Formula; System; Functional; Remark; ΔE vs. 0.5 rocksalt MgO + 0.5 wurtzite BeO [meV per formula unit]
rock-salt MgO with 8 Be for Mg in 16 formula units; lowest arrangement found, stress-free; HSE06 on r2SCAN+rVV10 geometries; "not checked against measurements; the rock-salt cell is probably only metastable; the rock-salt cell is far from its ideal form"; 391.8